{"formula": "low-density a-InGaZnO₄ (ρ = 5.24 g/cm³)", "case": "O atom (bonded to 2 In and 1 Ga; 3.87 Å from the defect) at an O vacancy (charge +2; the missing O was bonded to 1 In and 2 Ga; nearest metals Ga at 1.9 Å, Ga at 2.0 Å, In at 2.6 Å, In at 3.0 Å and Zn at 3.5 Å)", "xc": "LAK on r²SCAN geometries", "remark": "such values missed their lab check; a learned potential made the glass", "C_Q(¹⁷O) [MHz]": 3.61}